First-principles data

formula, space group, case, functional, result
InGeSbSe4, "R3m, #160", "+6.75% shear, axes [11-20] and [0001]", optB88-vdW, energy difference ΔE with respect to the unstrained lattice 6.572 meV per atom; shear stress 1.148 GPa
Cu2MgGeSe4, "I-42m, #121", "+3% strain along the [001] axis, no transverse cell relaxation", PBEsol, energy difference ΔE with respect to the unstrained lattice 4.796 meV per atom; stress along the uniaxial loading direction (positive for tension) 2.255 GPa
chalcopyrite AgGaS2, I-42d, -0.75% uniaxial strain along [001], r²SCAN, energy difference ΔE with respect to the unstrained lattice 0.120 meV per atom; stress along the uniaxial loading direction (positive for tension) -0.243 GPa
ordered Ge0.5Si0.5O2, "Cmmm, #65", -2% equibiaxial strain in (001), GAM, energy difference ΔE with respect to the unstrained lattice 8.669 meV per atom; mean in-plane stress σ∥ (positive = tensile) -7.498 GPa
YScV2O8 (yttrium scandium vanadium oxide), "I-4, #82", "(001) biaxial strain, ε∥ = +1.5%, ε⊥ = 0", LDA, energy difference ΔE with respect to the unstrained lattice 6.403 meV per atom; mean in-plane stress σ∥ (positive = tensile) 6.181 GPa
AcF2I, "P-3m1, #164", "-2.4% strain along the [1-100] axis, no transverse cell relaxation", rVV10, energy difference ΔE with respect to the unstrained lattice 4.990 meV per atom; stress along the uniaxial loading direction (positive for tension) -2.821 GPa
AgCuIn2Te4, I-42m, +1% biaxial strain in the (001) plane, PBEsol, energy difference ΔE with respect to the unstrained lattice 0.930 meV per atom; mean in-plane stress σ∥ (positive = tensile) 0.469 GPa
ordered In0.25Ga0.25Al0.5N, "P-42m, #111", +2% equibiaxial strain in (001), PBEsol+D3(BJ), energy difference ΔE with respect to the unstrained lattice 5.795 meV per atom; mean in-plane stress σ∥ (positive = tensile) 4.067 GPa
Bi4Se3O4, "Amm2, #38", -3.6% equibiaxial strain in (010), PBEsol, energy difference ΔE with respect to the unstrained lattice 19.95 meV per atom; mean in-plane stress σ∥ (positive = tensile) -4.745 GPa
Ga2BN2P, Imm2, +2% uniaxial strain along [001], PET-MAD-S 1.6 (machine-learned potential), energy difference ΔE with respect to the unstrained lattice 3.414 meV per atom; stress along the uniaxial loading direction (positive for tension) 4.830 GPa
ordered Sn0.25Si0.75, "R3m, #160", +0.8% equibiaxial strain in (0001), GFN1-xTB (tight binding), energy difference ΔE with respect to the unstrained lattice 1.275 meV per atom; mean in-plane stress σ∥ (positive = tensile) 1.059 GPa
MgCN2, "R-3m, #166", "+0.75% shear, axes [11-20] and [1-100]", PBEsol, energy difference ΔE with respect to the unstrained lattice 0.097 meV per atom; shear stress 0.383 GPa
KF, Fm-3m, -0.8% biaxial strain in the (111) plane, PET-OMAD-S (machine-learned potential), energy difference ΔE with respect to the unstrained lattice 0.400 meV per atom; mean in-plane stress σ∥ (positive = tensile) -0.433 GPa
rock-salt CaSe, -, "+1.5% strain along the [111] axis, no transverse cell relaxation", LDA, energy difference ΔE with respect to the unstrained lattice 1.577 meV per atom; stress along the uniaxial loading direction (positive for tension) 1.421 GPa
D022 Al3V, -, +0.8% uniaxial deformation along [100], MACE-MPA-0 (machine-learned potential), energy difference ΔE with respect to the unstrained lattice 0.245 meV per atom; stress along the uniaxial loading direction (positive for tension) 0.691 GPa
NiCu2SiO4, "P2/m, #10", +0.8% uniaxial deformation along [001], MACE-MPA-0 (machine-learned potential), energy difference ΔE with respect to the unstrained lattice 0.576 meV per atom; stress along the uniaxial loading direction (positive for tension) 2.214 GPa